Simulation summary

With RPBE, we obtain for bulk diffusion of Bi in fcc Ir (remark: the same calculation in r2SCAN missed its lab check) a Bi–V pair migration energy (Ir sites) of 2.54 eV.